compound; space group; system; method; remark; result
gas-phase dissociative electron attachment e⁻ + Al(tBu)Cl2 → AlCl2 + tBu⁻; -; -; r²SCAN-D4//ωB97X-D3(BJ); not checked against measurements; thermochemical threshold energy at 0 K 2.88 eV
a free-standing (001) film of 3 cation layers cut from polar orthorhombic (Pca21) HfO2; -; polar axis c, bare; r²SCAN on r²SCAN+rVV10 geometries; not checked against measurements; energy of the crystal that it was cut from relative to the bulk monoclinic (P21/c) phase 61.7 meV per cation
wz-AlN:Mg,Ge with 16.7% Mg and 16.7% Ge as percentages of all cation sites; -; zero stress, one Al32Mg8Ge8N48 special quasirandom structure (SQS); r²SCAN+rVV10; -; "mean Born effective charge of Al (perpendicular to c) 2.56 e; mean Born effective charge of Al (along c) 2.68 e; mean Born effective charge of Mg (perpendicular to c) 1.82 e; mean Born effective charge of Mg (along c) 1.98 e; mean Born effective charge of Ge (perpendicular to c) 3.04 e; mean Born effective charge of Ge (along c) 3.17 e"
diamond cubic Si; Fd-3m; vacancy of Si, charge +1, spin 1/2, about D2d symmetry, nucleus: Si with 4 Si at 2.35 to 2.37 Å, 5.96 Å from the atom with the most spin, mean of 8 alike; r²SCAN on HSE06 geometries; "the ground state is unsure; may not be the lowest state of this charge; not fully relaxed; not the lowest state that a search found"; net spin on the atom (in its Voronoi cell) 0.008 electrons
hydrogenated amorphous silicon nitride (a-SiN:H, 20 at.% H, Si44N62H26 supercell); -; one H2 molecule; r²SCAN+rVV10; "not checked against measurements; the glass is a bond-switching model"; "solution energy at the lowest site (from the free gas, negative if bound, median over 5 cells) -0.07 eV; solution energy at the lowest site with zero-point energy (from the free gas, negative if bound, median over 5 cells) 0.02 eV"
amorphous InGaZnO4 of low density (5.53 g/cm³); -; Zn atom (bonded to 4 O at 1.94 to 2.02 Å) (the higher in coupling of 2 such), defect-free, quenched sample 7; r²SCAN with semicore states; "such values missed their lab check; a learned potential made the glass"; quadrupole coupling C_Q of ⁶⁷Zn 23.2 MHz
amorphous-phase HfSiO4; -; one H2O molecule, at the minimum-energy site of one simulation cell, centre 2.46 Å from the closest atom of the guest-free glass, closest contact H···O = 1.72 Å; r²SCAN on r²SCAN+rVV10 geometries; "not checked against measurements; a learned potential made the glass; for the intact gas, which may also react with the glass"; solution energy (from the free gas, negative if bound) -1.55 eV
electron-induced heterolytic cleavage GaF3(C2H4) → GaF2(C2H4)⁺ + F⁻ in the gas phase; -; -; r²SCAN-D4//ωB97X-D3(BJ); not checked against measurements; thermochemical threshold energy at 0 K 9.64 eV
a-Si3N4 with 4.3 NH2/nm² and 4.3 NH/nm²; -; reaction AlH3(NMe3) → AlH3* + NMe3 (AlH3(NMe3) = trihydrido(trimethylamine)aluminium), lateral cell area 1.16 nm², under 10 Pa of gas; transition-state theory on ωB97M-V//r²SCAN+rVV10; "r2SCAN+rVV10 missed its lab check on sticking probabilities; its edge-sharing tetrahedra may be unusually reactive; one patch of a glass that a learned potential made; the saddle may be that of another motion; the slab has a lower form"; "Arrhenius activation energy of the reaction from the adsorbed state (250 °C) 0.42 eV; log10 of the rate constant of the reaction from the adsorbed state in s⁻¹ (250 °C) 9.8; log10 of the reverse rate constant in s⁻¹ (250 °C) 10.2; log10 of the reaction probability per collision (250 °C) 0.0"
Al substituting for Sc at the asymmetric 35.4° grain boundary (1 -4 1)/(-11 -4 5) (Σ27) in L12 Al3Sc; -; minimum-energy configuration among those tested, 1.88 antisite atoms/nm²; LAK + Landauer transport; the same calculation in r2SCAN missed its lab check on pure metals' clean boundaries; "specific resistance 1.72 fΩ m²; mean electron reflection probability (incident from the (1 -4 1) grain) 50.1 %; mean electron reflection probability (incident from the (-11 -4 5) grain) 48.9 %; Landauer conductance per area 0.2878 ×10¹⁵ S/m²"
Zn at the Σ11 (332) symmetric tilt grain boundary about [1-10] in bcc Mo; -; substitutional at a Mo site 2.5 Å from the GB plane, one solute per 0.93 nm²; DFT-r2SCAN; this method missed its lab check; segregation energy from a substitutional site in bulk Mo (negative if bound) -0.25 eV
HF/hydroxylated m-ZrO2(-111), θ(HF) = 4.5 nm⁻², bridging OH before adsorption 4.5 nm⁻²; -; 1.33 nm² surface cell; r²SCAN+rVV10; a rebuilt layer, which a real surface needn't reach; "highest occupied level of the slab (relative to vacuum) -7.20 eV; lowest unoccupied level of the slab (relative to vacuum) -2.78 eV"